With DFT-r2SCAN, we obtain for monoclinic CsH<sub>2</sub>RbS<sub>2</sub> (Pm) (+1.5% biaxial strain in the (100) plane) a volume of 29.4 A^3/atom.

With PET-MAD-S 1.6 (machine-learned potential), we obtain for orthorhombic Pb<sub>3</sub>S<sub>2</sub>Se (Immm) a volume of 27.7 A^3/atom.

Calculations on orthorhombic GaGeMn (Fmmm) with DFT-HSE06 (remark: doubtful) yield a volume of 17.3 A^3/atom.

Calculations on trigonal C<sub>6</sub>Si<sub>3</sub>Ta<sub>2</sub>Ti (P3m1) with DFT-PBEsol yield a volume of 11.9 A^3/atom.

With DFT-r2SCAN, we obtain for Sc2InN3 (I4/mmm) (+0.75% biaxial strain in the (001) plane) a volume of 12.0 A^3/atom.

With DFT-PBEsol, we obtain for rhombohedral S<sub>3</sub>SeSn<sub>2</sub> (R-3m) (-2.4% biaxial strain in the (0001) plane) a volume of 23.1 A^3/atom.

With DFT-PBEsol, we obtain for orthorhombic AuTa (Cmme) a volume of 17.2 A^3/atom.

Calculations on cubic H<sub>6</sub>IrNaZn (F-43m) with DFT-PBEsol yield a volume of 8.2 A^3/atom.

With DFT-HSE06, we obtain for tetragonal AgIn<sub>4</sub>Ni (P4/mmm) (at 3 GPa) a volume of 20.9 A^3/atom.

With DFT-PBEsol, we obtain for orthorhombic AlLiMgO<sub>3</sub> (Imm2) a volume of 8.3 A^3/atom.

Calculations on tetragonal CuGa<sub>2</sub>Rh (I-4m2) with DFT-PBEsol yield a volume of 13.3 A^3/atom.

With DFT-PBEsol, we obtain for rhombohedral Ba<sub>2</sub>BiLuO<sub>6</sub> (R-3) a volume of 15.3 A^3/atom.